| crystal | system | method | remark | result |
|---|---|---|---|---|
| 4H-SiC(0001) with one H on each top Si atom | recoil ejection of SiH from the surface, kick 25° from the outward normal at a random open azimuth to the group SiH as a whole, which has 3 Si-C bonds to the surface and whose Si lies 1.49 Å below the highest atom, 0.98 nm² cell at 0 K | PBEsol on r2SCAN geometries | not checked against measurements | energy to remove a neutral SiH fragment to infinity without any relaxation 10.71 eV |
| (100) silicon substrate, originally bare with buckled dimers in a p(2×2) pattern, that has taken up 6.8 × 10¹⁴ HCl/cm² | recoil ejection of H from the surface, outward normal impulse on the hydrogen atom, bound to 1 surface silicon atom and recessed 1.87 Å from the highest atom, 1.18 nm² simulation cell at 0 K | HSE06 on r2SCAN geometries | the same calculation in r2SCAN missed its lab check on differences between elements' cohesive energies | E$_{removal}$ (neutral H to infinite separation, unrelaxed) 3.44 eV |
| TiN(111), with a full layer of F in the places of the next N | recoil ejection of N from the surface, outward normal impulse on the nitrogen atom, bound to the surface via 6 titanium neighbors and recessed 2.45 Å from the highest atom, 0.93 nm² simulation cell at 0 K | PBEsol on r2SCAN geometries | not checked against measurements | E$_{removal}$ (neutral N to infinite separation, unrelaxed) 9.12 eV |
| initially bare Al(111), then modified (added F: 3.6 per nm²) | recoil ejection of F from the surface, kick along the outward normal to the F atom, which has 1 F-Al bond to the surface and is outermost, 0.83 nm² cell at 0 K | r2SCAN | this method missed its lab check on differences between elements' cohesive energies | E$_{removal}$ (neutral F to infinite separation, unrelaxed) 6.55 eV |